Simulation summary

BaSrCa4P2Sb2 (I4mm) | DFT (r2SCAN) | heat of formation: -1.21 eV per atom
ScAgHfSe4 (Imma) | DFT-PBEsol | heat of formation: -1.19 eV per atom
Mg4Rh8Al3Si (Pm-3m) | SevenNet-l3i5 (machine-learned potential) | heat of formation: -0.84 eV per atom
ZrCuAl (Imma) | r²SCAN+rVV10 | heat of formation: -0.46 eV per atom
Hf2InN (P63/mmc) | DFT (LDA) (remark: doubtful: it includes the strain energy of another functional's geometry) | heat of formation: -1.39 eV per atom
ZnSnO2 (Pmmn) | SevenNet-0 (machine-learned potential) | heat of formation: -1.09 eV per atom
Pd3Ni3Ge2Si2 (Cm) | DFT-PBEsol | heat of formation: -0.41 eV per atom
CuCdAlO3 (Cm) | DFT-PBEsol | heat of formation: -1.61 eV per atom
Sc2TeN (P4/mmm) | hybrid DFT (HSE06) | heat of formation: -0.67 eV per atom
Pb2HfSnO6 (Fm-3m) | DFT (r2SCAN) | heat of formation: -2.15 eV per atom
IrAl8 (I4/mmm) | PET-OMat-S (machine-learned potential) | heat of formation: -0.21 eV per atom
LiTaO2 (P-6m2) | DFT-PBEsol | heat of formation: -1.87 eV per atom
Al5N3PAs (C222) | AM05 (remark: doubtful: it includes the strain energy of another functional's geometry) | heat of formation: -0.83 eV per atom
AuCu4In (Cmmm) | DFT-PBEsol | heat of formation: -0.03 eV per atom
MgZrPd2 (Cmmm) | DFT-PBEsol | heat of formation: -0.66 eV per atom
C2H3CuClN (P21/m) | r²SCAN+D3(BJ) | heat of formation: -0.14 eV per atom
Ta2Ir5RuAl4 (I4/mmm) | DFT-PBEsol | heat of formation: -0.82 eV per atom
In4SbAs3Ge4S4 (R3m) | hybrid DFT (HSE06) (remark: doubtful: it includes the strain energy of another functional's geometry) | heat of formation: -0.16 eV per atom
BaYLiS3 (P21/m) | MACE-MPA-0 (machine-learned potential) | heat of formation: -1.94 eV per atom
ordered Zr0.5Ti0.5TaN2 (Pmm2) | PET-OMAD-S (machine-learned potential) | heat of formation: -1.62 eV per atom
Sn2S2SeTe (P21/m) | AM05 (remark: doubtful: it includes the strain energy of another functional's geometry) | heat of formation: -0.33 eV per atom
Mo3RhPt2 (P3m1) | MACE-MPA-0 (machine-learned potential) | heat of formation: 0.01 eV per atom
Au3AsS4 (Pmn21) | TPSS (remark: doubtful: it includes the strain energy of another functional's geometry) | heat of formation: 0.11 eV per atom
In2Ga2GeO8 (C2/m) | DFT-PBEsol | heat of formation: -1.79 eV per atom